Computed values

According to r2SCAN on HSE06 geometries, the P_Si–Mg_Si center in beta-Si3N4 (charge 0, spin 1/2, about C1 symmetry, nucleus: N with 3 Si at 1.73 to 1.75 Å, 2.75 Å from the atom with the most spin) has a ¹⁴N nuclear quadrupole coupling constant of -2.21 MHz and a spin-up minus spin-down electron count in the atom's Voronoi cell of 0.031 electrons.

According to binary-encounter-Bethe (BEB) theory on G0W0 levels//ωB97X-D3(BJ), gaseous Ir(SiH3)(CO)2 (name: dicarbonyl(silyl)iridium) (remark: not checked against measurements) has an electron collisional ionisation rate coefficient in a Maxwellian plasma with kT_e = 2 eV of 8e-16 m³/s, an electron collisional ionisation rate coefficient in a Maxwellian plasma with kT_e = 3 eV of 5.3e-15 m³/s, an electron collisional ionisation rate coefficient in a Maxwellian plasma with kT_e = 5 eV of 2.9e-14 m³/s and an electron collisional ionisation rate coefficient in a Maxwellian plasma with kT_e = 10 eV of 1.4e-13 m³/s.

According to r2SCAN+rVV10, zinc-doped Hf0.5Zr0.5O2 in the polar Pca2_1 phase, Zn on 3.12% of cation sites with compensating V_O on 1.56% of O sites (clamped to the polar phase's (111) plane at +2% biaxial strain, in its own lowest orientation, one quasi-random Zr16Hf15ZnO63 cell) has an ECN of Zn of 5.0, an average length of bonds to Zn of 2.100 angstrom, an ECN of Hf of 6.6, an average length of bonds to Hf of 2.137 angstrom, an ECN of Zr of 6.5 and an average length of bonds to Zr of 2.151 angstrom.

According to DD-RSH-CAM, La on Ti's site in rhombohedral BaTiO3 (R3m) (remark: less sure for a partly filled d or f shell; this method missed its lab check) has a trap level Et − Ev (+/-) of 1.50 eV and a trap depth Ec − Et (+/-) of 3.69 eV.

According to rev-vdW-DF2, SiH3Cl* → SiH2Cl* + H* on Si-terminated C54-TiSi2(111) with preadsorbed CH3CH(CH3)O at 4.4 nm⁻² (1.36 nm² cell) (remark: this method missed its lab check on clean surfaces' barriers; the surface itself rearranges; the layer rearranges into a higher form than its reference, and a lower one may exist; the layer has a lower arrangement that the search missed; counts from the reactant's rearranged layer; the top may be too high, as its layer is in a higher form than the reactant's; the search may have missed a lower arrangement of the layer) has a reverse reaction barrier with respect to separately adsorbed products of 0.31 eV.

According to PBEsol on HSE06 geometries, the La_Hf–Ga_Hf center in HfZrO4 (Pc) (polar orthorhombic phase, Hf and Zr in alternate (001) planes, charge -1, spin 1/2, about C1 symmetry, nucleus: Zr with 7 O at 2.05 to 2.32 Å, 2.15 Å from the atom with the most spin) (remark: this charge is never the stable one; the isotropic part lacks core polarization) has an axial hyperfine parameter b of ⁹¹Zr (defined by A∥ = a + 2b) of -4.15 MHz.

According to r2SCAN+rVV10//rev-vdW-DF2, the SiH3Cl adsorbate on the Si termination of NbSi2(10-12) with an existing CH3 adlayer (7.8 CH3 nm⁻²) (1.53 nm² cell) (remark: the same calculation in rev-vdW-DF2 missed its lab check on clean surfaces; the surface itself rearranges; the layer rearranges into a higher form than its reference, and a lower one may exist; an adsorbed state may be short-lived; may include a further rebuilding of the surface) has an E_ads − E_ads(clean surface), positive if weaker of 0.59 eV.

According to hybrid DFT (HSE06), the V_O–Y_Ge center in alpha-quartz GeO2 (charge 0, spin 1/2, about C1 symmetry, nucleus: O with 2 Ge at 1.76 to 1.78 Å, 2.57 Å from the atom with the most spin) (remark: this charge is never the stable one) has a l = 1 component of the spin population in the atom's PAW sphere of 0.050 electrons.

According to DFT (r2SCAN), an In atom (bonded to 6 O; 3.34 Å from the defect) at interstitial H (charge -1; as H on metal; nearest metals In at 1.8 Å, In at 1.8 Å, Ga at 3.0 Å, Ga at 3.1 Å and In at 3.3 Å) in amorphous ternary oxide containing indium and gallium in a mole ratio of 2 to 1 (remark: not checked against measurements; a learned potential made the glass; usually not the lowest form at this charge; without the cell's charged background, about 0.2 eV higher per unit of positive charge; with the core hole its sign may differ) has a ΔEB(In 1s, initial state) with respect to the pristine-film In average of -0.25 eV and an initial-state contribution to the In 1s binding energy shift, referenced to the same atom with no defect present of -0.01 eV.

According to HSE06 on r2SCAN geometries, a metal with a share of the trapped electrons at interstitial H (charge -1; with two electrons trapped on metals) in amorphous phase of In-Ga-Zn-O with 2:1:1 cation stoichiometry (remark: such values missed their lab check, which had only other elements; a learned potential made the glass; most sites may ionize in a larger cell; some sites aren't minima in HSE06; most sites include a lasting rearrangement of the glass; most sites are probably less stable than at charge +1) has a ¹¹⁵In NMR quadrupolar coupling magnitude abs(C_Q), averaged over the 11 sites with 5 In–O bonds each of 255 MHz.

At the DD-PBE0 on HSE06 geometries level, C on N's site next to a vacancy of B in BN (F-43m) (charge -1, spin 1/2, about Cs symmetry, nucleus: B with 4 N at 1.52 to 1.59 Å, 1.52 Å from the atom with the most spin, mean of 2 alike, the higher in isotropic coupling's size of 2 such) shows an isotropic component of the boron-11 hyperfine interaction of -12.6 MHz, a dipolar hyperfine coupling T of ¹¹B (A∥ = a_iso + 2T) of 1.93 MHz, a ¹¹B quadrupolar coupling constant CQ of -0.56 MHz and a spin-up minus spin-down electron count in the atom's Voronoi cell of -0.004 electrons.

According to binary-encounter-Bethe (BEB) theory on Hartree-Fock orbitals with an ωB97M-V threshold, gaseous PtMe2(PMe3) (name: dimethyl(trimethylphosphine)platinum) (remark: not checked against measurements) has a total electron-impact ionization cross section at 8 eV of 0.0766 Å², a total electron-impact ionization cross section at 10 eV of 0.648 Å², a total electron-impact ionization cross section at 12 eV of 1.80 Å², a total electron-impact ionization cross section at 15 eV of 4.25 Å², a total electron-impact ionization cross section at 20 eV of 9.82 Å² and a total electron-impact ionization cross section at 30 eV of 17.7 Å².

According to r2SCAN on HSE06 geometries, the Y_Al–Ca_Al center in alpha-Al2O3 (charge 0, spin 1/2, about C1 symmetry, nucleus: Al with 6 O at 1.81 to 1.98 Å, 1.96 Å from the atom with the most spin) has a spin-up minus spin-down electron count in the atom's Voronoi cell of -0.007 electrons.

At the DFT (PBEsol) level, the band of the O-H stretch of OH bonded to Hf (the highest in wavenumber of 3 such; one mode per cell) at the reacting site before the step Hf-O-H* + AlMe3 → Hf-O-AlMe2* + CH4 (earlier: HfCl4 binds at O-H and loses Cl as HCl, then H2O replaces the grafted group's Cl with OH, releasing HCl (three times)) on α-cristobalite SiO2(101) with 4.9 single silanols per nm² (1.6 nm² cell) (remark: not checked against measurements; rough, from few k-points) shows an absolute IR intensity A per cell (E ∥ surface, both directions summed) of 78 km/mol.

According to RPBE//r2SCAN+rVV10, the reaction O-SnI3* + H2O → O-SnI2(OH)* + HI (co-reactant's ligand exchange; following O-H* + SnI4 → O-SnI3* + HI; the grafted Sn is bonded to one O and one OH of the surface) on hydroxylated rutile SnO2(110), with 4.7 terminal OH and 4.7 bridging OH per nm² (1.29 nm² cell) (remark: r2SCAN+rVV10 missed its lab check on barriers; sensitive to the slab's thickness; the saddle may be that of another motion) has an energy barrier relative to the adsorbed reactants of 0.90 eV, a transition-state energy relative to the separated reactants of 0.76 eV, a ΔE‡_rev (adsorbed products → TS) of -0.01 eV and an overall activation energy (maximum energy increase from any state to any later state, including desorption) of 0.91 eV.

According to r2SCAN+rVV10, the band of the rock of SiH3 bonded to Si (mixed with the motion of the slab's own bonds; 2 modes per cell) at the reacting site after the step SiH3CH3(g) → SiH3* + CH3* (at two bonded surface atoms (bare Si and bare Si)) on otherwise H-covered Si(110) (1.3 nm² cell) (remark: not checked against measurements; the product may have lower forms) has an IR intensity per cell with the field normal to the surface of 1.0 km/mol.

At the r2SCAN+rVV10 level, Co adatom on graphene, biaxial tensile strain ε = 3%, single-adatom limit shows a minimum adatom–C distance at the TS of the lowest-barrier hop of 2.03 angstrom, an elevation above the unadsorbed surface's outermost atom at the activated state of the easiest hop of 1.98 angstrom, a Bader charge at the transition state for the most favourable hop of 0.30 e and a size of the adatom's Hirshfeld spin moment at the activated state of the easiest hop of 2.76 μ_B.

At the rev-vdW-DF2//r2SCAN+rVV10 level, trisilylamine adsorbed on Ge(100)-(2×1), with one OH and one H on each dimer, and every OH on the same side of the row (coverage 0.78 per nm², reacted: split into Si3NOH9 (with OH from the surface, unbound) and H (on Ge), 1 Si-H bond opened) (remark: not checked against measurements; other products may be lower) shows an E_ads for reactive adsorption from the gas phase (negative if exothermic) of -1.45 eV.

According to LAK on r2SCAN geometries, an In atom (bonded to 5 O; to 6 O without the defect; 2.45 Å from the defect) at an O vacancy holding two H (charge 0; as two H on metals; the missing O was bonded to 2 In and 2 Zn; nearest metals Zn at 1.9 Å, In at 2.2 Å, In at 2.5 Å, Zn at 2.7 Å and Zn at 3.6 Å) in amorphous ternary oxide containing indium and zinc in a mole ratio of 1 to 5 (remark: such values missed their lab check, which had only other elements; a learned potential made the glass) has a ¹¹⁵In nuclear quadrupole coupling constant (C_Q) of -317 MHz.

According to BEEF-vdW on rescaled rev-vdW-DF2 geometries, stepped Rh(211) with one Rh atom at a depth of 4.5 Å replaced by Ir (remark: the same calculation in rev-vdW-DF2 missed its lab check on pure metals) has an Ir_Rh defect formation energy with chemical potentials from solid Ir and solid Rh of -0.06 eV.

According to PBE0-D3(BJ)//ωB97X-D3(BJ), the gas-phase dissociation Cu(nacnac)(OH2) → Cu(nacnac) + H2O (nacnac: N,N'-dimethyl-2,4-pentanediiminato) (remark: not checked against measurements) has a 0 K bond dissociation energy of 0.30 eV.

According to r2SCAN-D4/SMD//B3LYP-D4, the aqueous-phase reaction of H2O with SiH(SiH3)2-SiH3 (Si cluster model) that breaks the Si-Si bond (6 further explicit waters, in pure water, associative path) (remark: this method missed its lab check) has a G(reactant complex) − G(separated reactants) at 25 °C of 22.4 kJ/mol, a Gibbs free energy of the intermediate (adduct) relative to the separated reactants at 25 °C of 97.7 kJ/mol, a G_rel(TS2) for Si-Si scission and H transfer (T = 25 °C, isolated reactants = 0) of 133.5 kJ/mol and a product-complex free energy at 25 °C, referenced to the free reactants of -22.0 kJ/mol.

According to DFT (LDA), Mg and Zr co-doped wurtzite AlN (8.33% and 8.33% of cation sites, respectively) ((0001) film at -3% biaxial strain, one quasi-random Al40Mg4Zr4N48 cell, lowest unconstrained path found for polarization reversal in 48 formula units) (remark: not checked against measurements) has a ferroelectric switching barrier of 92.1 meV per formula unit.

At the DFT (r2SCAN) level, the head-to-tail 90° domain wall on (011) in polar orthorhombic (Pca21) Hf0.5Zr0.5O2 (a twin that exchanges b and c, by the operation (a,c,b), cations ordered in planes that alternate along a) (remark: not checked against measurements) shows a domain wall energy of 264.7 mJ/m², a barrier for rigid one-step wall motion, O staying in its cation tetrahedron of 12.0 mJ/m² and a change in polarization across the wall, with oxygen staying in its cation tetrahedron of 73.6 μC/cm².